First-principles data

1. CaCl₄Mg [P4/mmm]: PET-MAD-S 1.6 (machine-learned potential) softest optical mode frequency at q = 0 (negative if unstable) -103.5 cm-1